DFT results

TaNbS5 [Pmm2] by r2SCAN => me* 1.03 mₑ
Rb2SbNbO6 [Fm-3m] by r2SCAN => me* 0.34 mₑ
BTO [Pm-3m], same cell size and shape as PbTiO3 by WC => me* 0.55 mₑ; vs observed: unstrained BaTiO3 (phase not stated): electron mass = 10 m_e (smallest effective mass, slightly oxygen-deficient)
B2Te5 [I4/m] by PBEsol => me* 0.31 mₑ
Zn5CdMg2Se8 [R3m], -3% biaxial strain in (0001), no Poisson relaxation by PBEsol => me* 0.11 mₑ
MoW3O12 [Pmm2], uniaxial [010] strain of -2.4% by PBE (remark: doubtful) => me* 0.24 mₑ
B2NP [Amm2] by GFN1-xTB (tight binding) => me* 0.56 mₑ
Al2InAs2Sb [Imm2], uniaxial [001] strain of -3% by PBEsol => me* 0.06 mₑ
Ga2S2Te [I41md], -3.6% biaxial strain in the (001) plane by r²SCAN+rVV10 (remark: doubtful) => me* 0.36 mₑ
ZnSr2N2 [I4/mmm], (100)-plane biaxial strain: -2% by LDA => me* 0.53 mₑ
bromine trifluoride [Cmc21], +3% axial strain along [001] at fixed cross-section by PBEsol+D3 => me* 1.69 mₑ
rocksalt silver bromide [Fm-3m] by WC => me* 0.18 mₑ; vs observed: electron mass = 0.289 m_e (polaron mass, cyclotron resonance)